Compound & Space group & System & Functional & Result \\
\hline
wolframite-type ScNbO₄ & - & +3% biaxial strain in the (001) plane & PBEsol & energy relative to the unstrained cell 17.55 meV/atom; mean in-plane stress, positive in tension 7.788 GPa \\
YSeO3F & P21/m & -0.75% uniaxial strain along [100] & PET-MAD-S 1.6 (machine-learned potential) & energy relative to the unstrained cell 0.469 meV/atom; uniaxial stress, positive in tension -1.186 GPa \\
monoclinic Sn₂Ge₂SSe₃ & #6 & +2% biaxial strain in the (001) plane & rVV10 & energy relative to the unstrained cell 4.707 meV/atom; mean in-plane stress, positive in tension 1.358 GPa \\
A15 Nb₃Si & - & +3% biaxial strain in the (001) plane & PET-OMAD-S (machine-learned potential) & energy relative to the unstrained cell 26.38 meV/atom; mean in-plane stress, positive in tension 8.382 GPa \\